At the r2SCAN+rVV10 level, Bi2Pd4Ba3 (C2/m) shows a CIE 1976 lightness of 72, a CIELAB a* (+ red, − green) of -1, a color parameter b* of 3 and a C* value in CIELAB color space of 4.